First-principles data

r²SCAN run on amorphous Ga-Zn oxide (Ga:Zn = 2:1), Ga atom (with a share of the trapped electrons; neighbours O at 1.81, 1.93 and 1.99 Å; nearest metal Ga at 2.59 Å; 1.4 Å from the defect) at an O vacancy (charge 0; the missing O was bonded to 2 Ga and 2 Zn; nearest metals Ga at 1.4 Å, Ga at 1.6 Å, Zn at 2.1 Å, Zn at 2.6 Å and Ga at 3.4 Å) (remark: such values missed their lab check; a learned potential made the glass) finished: ⁷¹Ga quadrupole coupling constant (C_Q) = -24.0 MHz, EFG asymmetry parameter η = 0.56
RPA+rSE@PBEsol//r2SCAN+rVV10 run on acetylacetone (enol) adsorbed on fluorinated α-Al2O3(0001), with 15.3 bridging F per nm², coverage 0.73 per nm², intact (remark: not checked against measurements) finished: E_ad (negative values indicate attraction to the surface) = -0.39 eV
r²SCAN run on amorphous GaZnO_x (Ga/Zn = 1/1), O atom (bonded to 1 Ga and 3 Zn; 2.85 Å from the defect) at interstitial H (charge -1; as a hydroxyl; nearest metals Ga at 2.3 Å, Zn at 2.5 Å, Zn at 2.8 Å, Zn at 2.9 Å and Zn at 3.0 Å) (remark: not checked against measurements; a learned potential made the glass; metals trap two of the electrons, and in HSE06 such forms are almost never as stable as charge +1; includes a lasting rearrangement of the glass; without the cell's charged background, about 0.2 eV higher per unit of positive charge; with the core hole its sign may differ) finished: initial-state chemical shift of the O 1s binding energy from its mean in the defect-free film = 0.00 eV, initial-state ΔBE(O 1s) vs. the same atom without the defect = 0.21 eV
HSE06 + transition-state theory with r2SCAN prefactors run on interstitial H in amorphous In-Ga oxide (In:Ga = 1:1), 180-atom sample no. 8 (remark: a learned potential made the glass; the activation energy is too high, to judge by measurements) finished: activation energy of the defect's diffusivity at charge +1, 100 to 400 °C = 1.55 eV, log D_0 (base 10, D_0 in cm²/s) from the Arrhenius relation D = D_0 exp(-E_a/kT), q = +1, 100 to 400 °C = -0.5
scalar-relativistic r2SCAN run on two-atom system of uncharged Si and Kr in free space, lowest electronic state located, positive if the negative end points away from Kr finished: dipole moment at a separation of 0.5 Å = 1.01 D, dipole moment at a separation of 0.6 Å = 2.29 D, dipole moment at a separation of 0.7 Å = 3.14 D, dipole moment at a separation of 0.8 Å = 4.08 D, dipole moment at a separation of 0.9 Å = 4.80 D, dipole moment at a separation of 1 Å = 4.67 D
ωB97X-D3(BJ) run on gaseous Mn(OH)⁺, sextet, cation of: hydroxomanganese finished: ω_harm (mode 1 of 3, numbered by increasing wavenumber) = 238 cm⁻¹, ω_harm (mode 2 of 3, numbered by increasing wavenumber) = 809 cm⁻¹, ω_harm (mode 3 of 3, numbered by increasing wavenumber) = 3926 cm⁻¹
r²SCAN run on amorphous indium gallium zinc oxide with an atomic ratio of In:Ga:Zn = 10:1:1, hydroxyl's H at an O vacancy holding two H (charge +2) (remark: such values missed their lab check, which had only other elements; a learned potential made the glass) finished: unsigned quadrupolar coupling C_Q of the ²H nucleus, average of 4 sites = 0.232 MHz, minimum magnitude of the ²H quadrupolar coupling constant C_Q over 4 sites = 0.127 MHz, largest ²H NMR quadrupolar coupling magnitude C_Q in a set of 4 sites = 0.301 MHz, standard deviation (1σ) of the magnitude of the ²H quadrupolar coupling constant C_Q over 4 sites = 0.082 MHz
LAK on r2SCAN geometries run on amorphous indium gallium zinc oxide with an atomic ratio of In:Ga:Zn = 2:1:1, O atom (neighbours Zn at 1.89 Å (which has 3 O), Zn at 2.01 Å (4 O), In at 2.11 Å (5 O), In at 2.27 Å (6 O); 2.7 Å from the defect) at an O vacancy (charge +1; the missing O was bonded to 2 In and 2 Zn; nearest metals Zn at 2.2 Å, In at 2.2 Å, In at 2.3 Å, Zn at 2.5 Å and Zn at 3.5 Å) (remark: a learned potential made the glass; it may ionize in a larger cell; this form is never the stable one in HSE06) finished: local s spin magnetization inside the PAW sphere = 0.006 electrons, α minus β p-electron population in the atom's PAW sphere = 0.037 electrons